Computed values

## orthorhombic CeAsS [Pnma]
r²SCAN results
elastic shear modulus: 48.3 GPa
Young modulus: 118 GPa
ν: 0.22
ρ: 5.94 g/cm^3
bulk modulus B: 69.2 GPa
universal elastic anisotropy index: 0.21

## orthorhombic LaYIr2Ge4 [Immm]
r²SCAN results
reflectivity for light of wavelength 450 nm: 45 %
reflectivity for light of wavelength 550 nm: 41 %
reflectivity for light of wavelength 633 nm: 42 %
reflectivity for light of wavelength 650 nm: 43 %

## monoclinic ordered K1.5Li0.5USe3 [C2/m]
r²SCAN+rVV10 results
saturation magnetisation μ_0M_s: 0.14 T
P(E_F): 100 %

## Ca2Pd2Bi3 [C2/m]
r²SCAN+rVV10 results
first-neighbor distance r(Pd–Bi): 2.83 Å
first-neighbor distance r(Ca–Pd): 3.18 Å